Calculated properties

Task: estimate the r²SCAN+rVV10//rev-vdW-DF2 result for N<sub>2</sub>O adsorbed on Ru(0001) with an Cl precoverage of 5.9 nm⁻² (surface cell area 1.02 nm²) (remark: the same calculation in rev-vdW-DF2 missed its lab check on clean surfaces; an adsorbed state may be short-lived).
Answer: coverage-induced change in adsorption energy from the clean surface (positive if weaker) 0.67 eV